Calculated properties

DFT (r2SCAN) run on amorphous In-Zn oxide (In:Zn = 1:2), In atom (with a share of the trapped electrons; neighbours O at 2.11, 2.16 and 2.39 Å; nearest metal In at 3.10 Å; 3.88 Å from the defect) at an O vacancy holding one H (charge -1; as H on metal; the missing O was bonded to 2 In and 2 Zn; nearest metals Zn at 1.9 Å, In at 2.1 Å, Zn at 2.4 Å, In at 2.5 Å and Zn at 2.9 Å) (remark: not checked against measurements; a learned potential made the glass; it may ionize in a larger cell; metals trap two of the electrons, and in HSE06 such forms are almost never as stable as charge +1; includes a lasting rearrangement of the glass; without the cell's charged background, about 0.2 eV higher per unit of positive charge; with the core hole its sign may differ) finished: In 1s XPS binding energy shift (initial-state approximation) referenced to the mean of all In sites in the defect-free film = 0.25 eV, defect-induced initial-state shift in the In 1s binding energy of the same atom = 0.07 eV
RPBE//r²SCAN+rVV10 run on amorphous SiO2 with 4.1 F per nm², ligand transfer F* + SOCl2 → Cl* + SOFCl, which hands Cl to a top Si atom (originally bonded to 3 O and 1 F), 1.45 nm² cell (remark: r2SCAN+rVV10 missed its lab check on barriers; one patch of a glass that a learned potential made; the surface is metastable, as it has a lower form) finished: activation energy E_a, referenced to the adsorbed state = 2.17 eV, transition-state energy relative to the separated reactants = 2.49 eV, E_TS − E_products(ads) = 1.16 eV, effective activation energy E_a,eff (largest uphill climb from any state to a later one, desorption included) = 2.49 eV